Compound  Symmetry  Method  Unscreened Drude plasma energy [eV]  Minimum unscreened plasma energy over polarizations [eV]  Position of the lowest plasmon resonance [eV]  −Re(ε)/Im(ε) at a wavelength of 633 nm  Percentage of solar radiation absorbed by an opaque slab [%]  Visible light transmittance of a 10 nm film [%]
La8MgZn2  C2/m  r²SCAN  2.42  2.09  10.56  0.57  31  21